First-principles data

ZnTe (space group F-43m) (+3% uniaxial strain along [110], other dimensions held) was studied in PBE+D3(BJ), where its energy relative to the unstrained cell equals 5.404 meV/atom and its uniaxial stress, positive in tension equals 2.354 GPa.
Within HSE, B1 MgS is found to have a calculated smallest direct gap of 4.934 eV.
Within MACE-MPA-0 (machine-learned potential), Pb3Ti2SnO9 (space group Cm) is found to have a shear modulus (Hill average) of 38.48 GPa and a Young's modulus (Hill average) of 98.69 GPa.
In the lab, unstrained PbTe (rock salt, Fm-3m) shows a band gap of 0.31 eV (300 K). Within HSE, rock-salt PbTe (space group Fm-3m) (+0.8% biaxial strain in the (111) plane) is found to have a calculated band gap of 0.9 eV.
Within GGA-PBE, Pd2NiZn (space group No. 25) is found to have a density of states within about 0.2 eV of the Fermi level of 0.935 states/eV per atom, a mean Fermi velocity of 2.684 10⁵ m/s, a spin polarisation near the Fermi level of -27.98 % and a largest spin moment on one atom of 0.249 μB.
Within GLLB-SC, PbSi7C8 (space group No. 156) is found to have a calculated smallest direct gap of 1.141 eV.
Within GGA-PBE, SnGe5 (space group No. 12) ((001) in-plane biaxial strain of -1%) is found to have a lattice constant a of 13.72 Å, a lattice constant b of 4.143 Å, a lattice constant c of 11.88 Å, a density of 5.229 g/cm³, a mean distance to the nearest neighbour of 2.511 Å and a shortest distance from Sn to its first shell of neighbours of 2.637 Å.
Within GGA-PBEsol, Y2CoAl8 (space group No. 123) is found to have a calculated band gap of 0.0 eV.
Within TPSS, KC (space group No. 216) is found to have a density of states within about 0.2 eV of the Fermi level of 3.500 states/eV per atom and a mean Fermi velocity of 0.829 10⁵ m/s.
ThPt2Si2 (space group P4/nmm) was studied in SCAN, where its density of states within about 0.2 eV of the Fermi level equals 0.314 states/eV per atom.
Within GGA-PBEsol, Ga3AlP4 (space group No. 156) is found to have a hole mass (harmonic mean over directions) of 0.299 m_e.
Within GGA-PBEsol, AuBiSe2 (space group No. 156) is found to have a formation energy of 0.0 eV/atom.